With SevenNet-0 (machine-learned potential), we obtain for tetragonal intermetallic MgV₂Ir₃ (P4/mmm, No. 123) a K0 of 239 GPa.
Calculations on a free-standing 2D crystal of orthorhombic InSbTe₃ (Pnma, No. 62) (N = 2 layers) with r²SCAN+rVV10+SOC yield an E_vac − E_VBM of 5.02 eV.